First-principles data

Fe3Co4Sn (P4/mmm); PBEsol; net magnetic moment μ 1.78 μB/atom
C5FeO5 (C2/c); HSE06+D3; electron band mass 3.51 m_0
NaLiRaSnSe4 (I-4), (001) biaxial strain, ε = -1.6%; HSE06; a 7.255 Å; unit-cell edge length c 8.808 Å; calculated density 4.947 g cm⁻³; average nearest-neighbor distance 2.682 Å; distance from radium to the closest atom in its first coordination shell 3.415 Å; longest Ra bond length in the first coordination shell 3.589 Å
RuPt (P4/mmm); r2SCAN-L; V/N 14.7 Å^3/atom
Sr2CdZnO2Se2 (P3m1); PBEsol; ΔEf -1.75 eV per atom
AgCuCoSn (Pmmm); rVV10; DOS within ~0.2 eV of EF 0.729 states/eV per atom; mean carrier speed at the Fermi energy 3.421 10⁵ m/s
CoNi2Zn (P4mm); HSE06; net magnetic moment μ 0.88 μB/atom
Zr8Ru3Pd (P4/mmm); BLYP; computed VBM–CBM gap 0.00 eV
Ag8Cu (C2/m); PBEsol; DOS within ~0.2 eV of EF 0.247 states/eV per atom
Rb2Al2BiAsH2 (Pm), -2.4% uniaxial strain along [010]; HSE06; longest Al bond length in the first coordination shell 1.661 Å; mean strain normal to the load axis 0.600 %
Zn6Si2NF (Fm-3m); HSE06 (remark: doubtful: it includes the strain energy of another functional's geometry); ΔEf 0.24 eV per atom
Ru2CoPtNi2 (P4mm), at the lattice parameters of Fe2CoPtNi2; r2SCAN; net magnetic moment μ 0.38 μB/atom
CsNa4Cl5 (Immm); PBEsol; electron band mass 0.41 m_0
TaNb2MoCo8 (P3m1); HISS (remark: doubtful: the cell isn't fully relaxed); computed VBM–CBM gap 0.00 eV
Ta4NbFe (C2/m); PBEsol; net magnetic moment μ 0.02 μB/atom
C18H4F4N4S4 (P-1), at p = 3 GPa; revM06; computed min. direct gap 3.589 eV